Calculations on Ca2MgNi7B2 (R-3m) with DFT (r2SCAN) yield a V/N of 12.7 Å^3/atom.
With DFT (r2SCAN), we obtain for Sr2Fe2O5 (I4/mmm, #139) a formation energy of -2.27 eV atom⁻¹. As measured, Sr2Fe2O5 (Ima2) has a formation enthalpy of -2.455 eV/atom (298 K).
With DFT (r2SCAN), we obtain for LiNi2AlO6 (C2/m, #12) a V/N of 9.9 Å^3/atom.
With DFT (r2SCAN), we obtain for Ba2UZrO6 (Fm-3m) a V/N of 16.2 Å^3/atom.
Calculations on Zr3Ni2PtGa3 (P-62m, #189) with DFT (r2SCAN) yield a V/N of 16.3 Å^3/atom.
With DFT (r2SCAN), we obtain for YB3O6 (P21) a magnetic moment per atom of 0.00 μ_B/atom.
With r²SCANh, we obtain for AlSbTe (Pm, #6) a V/N of 36.0 Å^3/atom.
With r²SCAN+rVV10, we obtain for BaGeS3 (P21/c) a V/N of 26.3 Å^3/atom.